Calculated properties

We ran LAK on r2SCAN geometries on P-substituted 3C-SiC (F-43m) at a doping level of 3.0×10²¹ atoms/cm³ (6.25% of Si lattice positions) (neutral dopants in a periodic supercell, undoped r2SCAN lattice parameters, without SOC) (remark: the same calculation in HSE06 missed its lab check) and found that its calculated change in E_g on adding as many electrons to the undoped host in jellium is -0.103 eV, its optical mass of the pristine host at the same free-electron density with compensating jellium is 0.414 m₀ and its unscreened plasma energy E_p of the undoped host with an equal conduction-electron density on a uniform positive background is 3.17 eV. We ran r2SCAN on L12 PtCu3 (remark: not checked against measurements) and found that its ρ₀λ product (constant mean free path approximation) is 8.81 ×10⁻¹⁶ Ω m².